{"formula": "W", "sg": "Im-3m", "case": "He interstitial at a ⟨100⟩ edge dislocation, b = ⟨100⟩, ξ ∥ ⟨011⟩, (011) glide plane, defect repeated periodically every 8.9 Å along the line", "xc": "PBEsol", "dNN(He) at the dislocation core [Å]": 1.81, "Löwdin charge on He at the dislocation core [e]": 0.18, "lowest-energy site to core center distance [Å]": 0.9, "excess Voronoi cell volume at its preferred segregation site in the solute-free core [%]": 14.2}